TiNb₂Se₄S₂ in R3m; r2SCAN+rVV10; formation enthalpy: -1.11 eV/atom